DFT results

AM05 run on RbTe₃ [C2/m] finished: theoretical band gap E_g = 0.00 eV